wurtzite AlN, interstitial silver diffusion, path: the lowest for long-range travel within one plane, charge +1 by r2SCAN meta-GGA (remark: not checked against measurements) => migration energy Em at ΔV/V0 = -1.5% (hydrostatic) 1.014 eV, migration energy Em at ΔV/V0 = +1.5% (hydrostatic) 0.919 eV, Em at -2% biaxial (001) in-plane strain 1.106 eV, Em at +2% biaxial (001) in-plane strain 0.840 eV, lowest migration barrier over all orientations with uniaxial stress along [100] giving -1% strain 0.995 eV, lowest migration barrier over all orientations with uniaxial stress along [100] giving +1% strain 0.944 eV
theta-Al2O3, interstitial hydrogen diffusion, path: the lowest for long-range travel along one line, charge +1 by r2SCAN meta-GGA (remark: not checked against measurements) => migration energy Em at ΔV/V0 = -1.5% (hydrostatic) 0.278 eV, migration energy Em at ΔV/V0 = +1.5% (hydrostatic) 0.346 eV, Em at -2% biaxial (001) in-plane strain 0.234 eV, Em at +2% biaxial (001) in-plane strain 0.391 eV, Em under [100] uniaxial stress at -1% strain 0.293 eV, Em under [100] uniaxial stress at +1% strain 0.332 eV
beta-SiC, interstitial manganese diffusion, path: the lowest for long-range travel, charge +2 by r2SCAN meta-GGA (remark: not checked against measurements) => migration energy Em at ΔV/V0 = -1.5% (hydrostatic) 2.649 eV, migration energy Em at ΔV/V0 = +1.5% (hydrostatic) 2.519 eV, minimum hopping barrier among orientations at ε_biaxial = -2% in the (001) plane 2.690 eV, minimum hopping barrier among orientations at ε_biaxial = +2% in the (001) plane 2.456 eV, lowest migration barrier over all orientations with uniaxial stress along [110] giving -1% strain 2.559 eV, lowest migration barrier over all orientations with uniaxial stress along [110] giving +1% strain 2.501 eV
diamond (C), diffusion of the Sn(C)-V(C) complex, path: the lowest for long-range travel, charge -2 by r2SCAN meta-GGA (remark: depends on the cell's size; a rival form or path lies close; this method missed its lab check) => migration energy Em at ΔV/V0 = -1.5% (hydrostatic) 10.163 eV, migration energy Em at ΔV/V0 = +1.5% (hydrostatic) 9.654 eV, minimum hopping barrier among orientations at ε_biaxial = -2% in the (001) plane 9.684 eV, minimum hopping barrier among orientations at ε_biaxial = +2% in the (001) plane 8.912 eV, lowest migration barrier over all orientations with uniaxial stress along [110] giving -1% strain 9.721 eV, lowest migration barrier over all orientations with uniaxial stress along [110] giving +1% strain 9.818 eV
B1 MgO, diffusion of the Ga(Mg)-V(Mg) complex, path: the lowest for long-range travel, charge -1 by r2SCAN meta-GGA (remark: a rival form or path lies close; not checked against measurements) => migration energy Em at ΔV/V0 = -1.5% (hydrostatic) 2.145 eV, migration energy Em at ΔV/V0 = +1.5% (hydrostatic) 2.019 eV, minimum hopping barrier among orientations at ε_biaxial = -2% in the (001) plane 2.122 eV, minimum hopping barrier among orientations at ε_biaxial = +2% in the (001) plane 1.862 eV, lowest migration barrier over all orientations with uniaxial stress along [110] giving -1% strain 2.054 eV, lowest migration barrier over all orientations with uniaxial stress along [110] giving +1% strain 1.940 eV